Computed values

With Boltzmann equation in r2SCAN, we obtain for ZrLa2S5 (Pnma) a fractional contribution of intermode tunnelling to κph at T = 300 K from the phonon Boltzmann equation in r2SCAN of 12.97 %, a ratio of largest to smallest principal lattice thermal conductivity at 300 K from the phonon Boltzmann equation at the r²SCAN level of 1.58, a lowest directional κL at 300 K (r2SCAN, phonon BTE) of 1.70 W/m-K, an average frequency-normalised phonon linewidth at 300 K (Boltzmann transport, r2SCAN) of 1.96 % and an average lattice thermal conductivity at 300 K (r2SCAN) of 2.21 W/m-K.